According to ωB97M-V without VV10//ωB97X-D3(BJ), gaseous WO2 (name: tungsten dioxide) (remark: not checked against measurements; spin-contaminated) has a mean static electronic polarizability volume α′ of 8.46 Å3.
According to HSE06-D3//r2SCAN+rVV10, CoCp2 adsorbed on fluorinated monoclinic HfO2(-111), with 18.3 F per nm² (molecular adsorption, coverage 0.76 nm⁻²) (remark: not checked against measurements; the surface is metastable, as it has a lower form; a bond of the surface opens) has an Ead (negative values indicate attraction to the surface) of -0.84 eV.
At the RPBE//rev-vdW-DF2 level, the reaction MoOBr4* → MoBr4* + O* on Si-terminated Mo3Si(110) (remark: this method puts whole depositions too far uphill) shows a ΔrE for separately adsorbed species of -0.20 eV.
At the r²SCAN level, ZB GaN:Mg (Mg on 6.25% of cation sites, compensating V_N on 2.08% of N sites) (fully relaxed, single Ga45Mg3N47 SQS) (remark: not checked against measurements) shows an a-axis length of 4.521 Å.
According to ωB97M(2)//PBE0-D3(BJ), the gas-phase reaction Se(OEt)2 → SeH(OEt) + MeCHO (remark: not checked against measurements) has a reaction enthalpy ΔHr at T = 298 K of 21.4 kJ/mol.
At the transition-state theory on r2SCAN+rVV10 level, the reaction HfCp(NMe2)3 → Hf(C5H5)(NMe2)2* + NMe2* (HfCp(NMe2)3 = (cyclopentadienyl)tris(dimethylamido)hafnium) at a full inhibitor layer of 2,2,6,6-tetramethyl-3,5-heptanedione (enol) (bound by Hthd → C11H19O2* + ½ H2; 1.3 per nm²) on clean tungsten (110) surface (1.48 nm² surface unit cell, gas-phase pressure of 10 Pa) (remark: not checked against measurements; from a constrained structure, not a true saddle; the inhibitors move aside, over an unknown barrier; with estimated vibrations) shows a log10(A / s⁻¹) for the reaction from the adsorbed state at 250 °C of 8.2 and a base-10 logarithm of the unimolecular rate constant from the adsorbed state in s⁻¹ at 250 °C of -23.0.
According to HSE06, polar orthorhombic (Pca21) HfO2 with Ca on 6.25% of the cation sites and Mo on 6.25% of the cation sites (stress-free, one quasi-random Hf28Ca2Mo2O64 cell, single domain, axis 1 the long one and 3 along the polarization as counted from fluorite) (remark: not checked against measurements) has a stiffness matrix element C44 of 87 GPa, a stiffness matrix element C55 of 70 GPa and a stiffness matrix element C66 of 112 GPa.
According to r²SCAN, a Zn atom (bonded to 4 O; 3.35 Å from the defect) at an O vacancy holding two H (charge +2; as one H on metal and a hydroxyl; the missing O was bonded to 1 In and 2 Ga; nearest metals Ga at 2.0 Å, In at 2.0 Å, Ga at 2.5 Å, Zn at 3.5 Å and Ga at 3.5 Å) in amorphous multicomponent oxide with In, Ga and Zn cations in a mole ratio of 2:3:1 (remark: such values missed their lab check; a learned potential made the glass) has a ⁶⁷Zn quadrupole coupling constant (C_Q) of -21.0 MHz and an asymmetry parameter of the nuclear quadrupole interaction of 0.61.